At the r2SCAN level, Ca2Pt3InAl4 [P-4m2] shows an ε_1 at 633 nm of -12 and an ε″(633 nm) of 15.
At the r2SCAN level, Nb₃Zn [Pm-3m, cubic] shows an ε_1 at 633 nm of 5.6 and an ε″(633 nm) of 26.
According to r2SCAN, Mg₈Au₂Ga [C2/m, monoclinic] has an ε_1 at 633 nm of -23 and an ε″(633 nm) of 22.
According to r2SCAN, TiPdSn [P6₃/mmc, hexagonal] has an ε_1 at 633 nm of 3.8 and an ε″(633 nm) of 18.
According to r2SCAN, LaNi2Zn3 [P6/mmm] has an ε_1 at 633 nm of -3.9 and an ε″(633 nm) of 12.
At the r2SCAN level, PdCu₂Zn₈ [Imm2, orthorhombic] shows an ε_1 at 633 nm of -9.6 and an ε″(633 nm) of 17.
According to r2SCAN, ErNiAl [P-62m, hexagonal] has an ε_1 at 633 nm of 4.5 and an ε″(633 nm) of 19.
At the r2SCAN level, Y₂Pt₆Ge [C2/m, monoclinic] shows an ε_1 at 633 nm of -0.73 and an ε″(633 nm) of 23.
According to r2SCAN, AuZn₁₂Ga₆ [R-3, rhombohedral] has an ε_1 at 633 nm of -24 and an ε″(633 nm) of 32.
At the r2SCAN level, RhSb2O6 [P42/mnm] shows an ε_1 at 633 nm of 2.6 and an ε″(633 nm) of 3.1.
According to r2SCAN+rVV10, La₃AlC₃ [Pmma, orthorhombic] has an ε_1 at 633 nm of -0.46 and an ε″(633 nm) of 13.
At the r2SCAN level, Pd8PtAs2 [C2/m] shows an ε_1 at 633 nm of -7.7 and an ε″(633 nm) of 20.
According to r2SCAN, MgPdCuSi [F-43m] has an ε_1 at 633 nm of 7.7 and an ε″(633 nm) of 7.3.
According to r2SCAN, Zr₂Ni₇ [C2/m, monoclinic] has an ε_1 at 633 nm of -7.0 and an ε″(633 nm) of 25.
According to r2SCAN, hcp Ni [P6₃/mmc, hexagonal] has an ε_1 at 633 nm of -17 and an ε″(633 nm) of 21.
According to r2SCAN, Zr4PdAg [P4/mmm] has an ε_1 at 633 nm of -2.8 and an ε″(633 nm) of 30.